- silver tetracyanoborate (AgBC4N4) (P-43m, No. 215): TASK calculated lowest direct bandgap 5.000 eV
- high-pressure clinoenstatite (magnesium metasilicate) (C2/c, No. 15), -1% biaxial strain in the (100) plane: HSE06 calculated lowest direct bandgap 6.824 eV, median optical transition energy 14.94 eV [measured: unstrained MgSiO3 (enstatite, Pbca): band gap = 8.8 eV (300 K, normal-incidence specular reflectance)]